Relaxed structures from a DFT study of these cases:
- a Ga dangling bond (backed by two As and one O) with Ge in place of the Ga near the interface of Al2O3 on cation-terminated In0.5Ga0.5As(001)
- a Ga dangling bond (backed by two As and one O) near the interface of Al2O3 on cation-terminated In0.5Ga0.5As(001)

They can include metastable forms and reference structures, such as a clean host or a free molecule. Learned potentials proposed many of the starting structures, and made any amorphous part.

A periodic cell (Al58As48Ga27GeHIn28O98, charge -2), relaxed in HSE06:
261
Lattice="11.849 0 0 0 11.7451 0 0.4268 0.5867 31.418" pbc="T T T"
In 6.6 5.729 0.038
In 0.574 0.195 0.091
In 5.374 0.875 0.125
Ge 3.476 2.968 0.144
Ga 9.024 3.092 0.133
In 11.489 6.421 0.116
O 8.057 10.721 0.241
Ga 9.103 9.386 0.837
Ga 2.976 9.206 0.898
As 7.644 1.584 1.551
As 4.704 4.634 1.644
As 10.286 4.681 1.677
As 1.615 7.398 1.739
As 1.945 1.734 1.777
As 7.678 7.508 1.766
As 4.592 10.678 1.891
As 10.742 10.803 1.932
In 0.182 3.218 3.046
In 6.267 3.17 3.128
Ga 3.19 6.039 3.108
Ga 9.104 0.349 3.165
In 6.089 9.01 3.2
Ga 8.983 6.072 3.258
In 0.233 9.046 3.278
Ga 3.156 0.261 3.351
As 1.793 4.616 4.618
As 7.731 10.53 4.618
As 4.584 1.786 4.687
As 10.437 1.826 4.67
As 4.449 7.578 4.665
As 10.413 7.576 4.682
As 7.686 4.63 4.777
As 1.793 10.512 4.787
In 6.133 0.241 6.108
In 0.137 0.283 6.115
Ga 3.156 3.186 6.121
In 0.209 6.113 6.093
In 6.055 6.133 6.136
Ga 9.051 9.073 6.116
Ga 9.099 3.214 6.196
Ga 3.148 9.045 6.191
As 1.761 1.731 7.609
As 7.701 1.716 7.636
As 4.477 4.665 7.634
As 10.463 4.685 7.647
As 1.754 7.585 7.641
As 7.669 7.613 7.611
As 4.528 10.538 7.631
As 10.404 10.545 7.613
Ga 9.048 0.248 9.094
Ga 3.124 0.258 9.061
In 0.175 3.183 9.102
In 6.088 3.194 9.074
Ga 3.115 6.12 9.089
Ga 9.053 6.151 9.061
In 0.134 9.065 9.069
In 6.085 9.063 9.106
As 7.678 4.691 10.548
As 1.72 10.549 10.541
As 4.475 1.738 10.557
As 10.414 1.717 10.584
As 1.73 4.694 10.58
As 4.484 7.572 10.577
As 10.405 7.593 10.578
As 7.674 10.532 10.584
In 6.095 0.297 12.021
Ga 3.094 3.217 11.997
Ga 9.041 3.225 12.005
Ga 3.057 9.039 11.965
Ga 9.016 9.037 12.031
In 11.993 0.244 12.067
In 6.099 6.133 12.066
In 11.989 6.139 12.08
As 4.437 10.511 13.368
As 1.699 1.815 13.494
As 7.665 1.812 13.495
As 4.463 4.656 13.498
As 10.362 10.489 13.508
As 10.4 4.648 13.553
As 1.704 7.649 13.558
As 7.689 7.585 13.584
Ga 3.107 12.012 14.768
Ga 9.019 0.287 14.895
Ga 3.087 6.119 14.939
In 6.02 9.134 14.897
In 6.007 3.191 15.015
In 11.963 3.217 15.101
Ga 9.051 6.07 15.073
In 11.844 8.997 15.072
As 1.623 10.714 16.238
As 7.477 10.766 16.316
As 4.525 1.485 16.354
As 4.521 7.572 16.391
As 10.384 1.599 16.499
As 7.664 4.554 16.54
As 1.782 4.717 16.498
As 10.412 7.446 16.691
Ga 2.912 9.056 17.433
Ga 8.772 9.111 17.513
Ga 3.073 2.915 17.649
In 6.425 6.445 17.815
In 0.412 0.502 18.036
Ga 8.876 2.817 18.022
O 1.534 8.012 18.175
In 6.092 0.394 18.295
In 0.514 6.194 18.326
O 7.393 8.161 18.402
O 1.615 2.136 18.594
O 7.847 1.496 18.94
O 4.335 3.342 18.96
H 9.644 3.706 19.04
O 2.839 10.019 19.11
O 8.764 10.165 19.127
O 3.357 6.021 19.532
O 4.352 0.705 19.61
Al 1.37 8.997 19.61
O 5.748 10.26 19.677
O 0.716 4.629 19.777
Al 4.57 4.844 19.813
O 6.056 5.84 19.796
Al 7.24 9.298 19.771
O 11.527 9.352 19.864
O 11.644 11.784 19.953
Al 1.155 2.962 20.086
Al 10.203 10.646 20.15
Al 4.061 10.796 20.167
O 11.789 6.957 20.472
Al 4.39 2.251 20.595
Al 8.014 1.478 20.768
O 11.468 2.511 20.823
O 6.283 2.217 20.902
Al 3.094 6.812 21.018
O 2.274 8.324 20.965
O 9.574 0.484 21.128
O 2.61 2.934 21.092
O 7.2 8.204 21.198
Al 0.447 5.514 21.267
O 4.755 4.024 21.391
Al 6.2 6.711 21.374
Al 11.019 8.337 21.352
O 9.593 9.52 21.402
O 8.575 3.097 21.506
Al 11.419 0.861 21.666
O 3.204 10.623 21.809
Al 6.717 3.683 21.932
O 7.343 11.924 21.921
Al 10.299 3.287 21.954
O 2.115 5.661 21.997
O 4.554 6.925 21.987
O 4.316 1.19 22.18
O 10.953 4.91 22.256
O 1.259 0.926 22.39
Al 3.065 4.084 22.448
O 6.926 5.435 22.365
O 9.908 7.384 22.476
Al 8.506 8.539 22.505
O 0.348 9.034 22.537
Al 2.162 9.254 22.488
Al 5.992 1.074 22.638
Al 8.985 11.475 22.813
Al 2.877 12.108 22.833
O 10.873 11.407 23.015
O 11.004 2.276 23.227
O 6.536 2.674 23.363
Al 10.264 6.038 23.532
O 1.595 3.741 23.587
O 2.895 8.106 23.638
O 4.154 4.752 23.706
O 8.553 9.946 23.661
Al 1.043 2.053 23.8
Al 3.802 6.56 23.831
O 7.614 7.68 23.833
Al 11.801 10.197 23.837
O 8.838 1.132 23.953
Al 7.253 5.991 24.065
O 1.793 10.325 24.067
O 8.924 5.182 24.247
O 2.795 1.288 24.368
O 6.171 12.191 24.388
O 11.742 6.347 24.465
Al 7.34 1.754 24.617
Al 1.176 5.103 24.723
O 5.289 6.823 24.728
Al 10.281 1.666 24.924
Al 8.175 8.926 25.111
Al 2.4 8.972 25.11
O 12.07 1.453 25.23
O 6.773 4.781 25.248
O 2.616 5.95 25.228
O 11.004 9.544 25.249
Al 5.02 4.65 25.264
O 6.337 9.545 25.377
O 9.467 7.555 25.594
O 10.209 3.356 25.73
Al 8.508 4.161 25.744
Al 11.401 7.747 25.781
Al 3.686 1.469 25.908
Al 5.382 8.168 25.91
Al 6.072 11.218 25.887
O 7.838 2.524 26.044
O 4.617 3.027 25.98
O 1.238 8.329 26.219
O 3.713 8.739 26.228
O 9.727 0.509 26.309
O 1.05 4.252 26.264
O 4.558 11.81 26.548
O 8.556 9.736 26.673
Al 10.258 10.52 26.702
Al 0.729 1.023 26.831
O 4.503 5.374 26.897
Al 11.406 3.61 27.004
Al 2.586 5.115 27.016
O 12.124 11.146 27.031
O 2.369 1.499 27.122
O 11.162 6.594 27.138
Al 9.408 6.684 27.144
O 6.515 7.506 27.116
O 6.926 12.077 27.213
O 8.664 5.101 27.265
Al 8.427 1.31 27.44
Al 2.558 8.073 27.623
O 11.516 2.019 27.835
Al 4.83 3.685 27.755
O 1.872 6.437 27.958
Al 7.591 8.941 28.057
O 3.08 3.822 28.185
Al 5.551 6.371 28.163
O 10.743 9.565 28.222
O 4.122 7.562 28.441
O 5.961 9.768 28.389
Al 5.399 12.097 28.38
O 4.867 2.108 28.494
O 8.559 2.722 28.525
O 11.503 4.431 28.523
O 6.194 4.67 28.521
O 8.801 7.568 28.482
Al 12.212 10.405 28.604
Al 7.947 4.296 28.748
Al 12.114 6.104 28.669
O 1.946 9.525 28.706
Al 3.016 2.009 28.755
O 9.226 12.153 28.92
O 3.642 11.945 29.17
Al 10.67 1.341 29.282
Al 5.161 8.604 29.42
Al 9.938 8.572 29.488
O 8.354 9.632 29.537
O 11.333 7.338 29.592
O 11.871 11.778 29.723
O 6.153 7.167 29.783
Al 2.991 10.491 29.792
O 1.661 2.316 29.928
Al 0.485 3.677 29.939
O 6.459 12.077 29.879
Al 8.063 11.296 29.991
O 0.882 5.301 30.43
O 8.313 4.8 30.463
O 10.859 2.689 30.553
O 4.163 9.41 30.577
O 10.47 8.852 31.183
O 2.168 10.809 31.306
